Simulation summary

crystal & space group & theory & calculated VBM–CBM gap [eV] \\
\hline
Y4MnFeZn2C2 & I4/mmm & PBEsol+DMFT & 0.0 \\